## Mo4WNb2 (space group R3m)
SevenNet-l3i5 (machine-learned potential) results
cell volume per atom: 16.5 Å^3/atom

## Al2GaP2As (space group P3m1), +1% [11-20] uniaxial strain
GGA-PBEsol results
cell volume per atom: 21.3 Å^3/atom

## Ru2Ir (space group I4/mmm)
GGA-PBEsol results
cell volume per atom: 13.6 Å^3/atom

## Ag2InAu2Sb (space group P-4m2)
HSE results
cell volume per atom: 22.6 Å^3/atom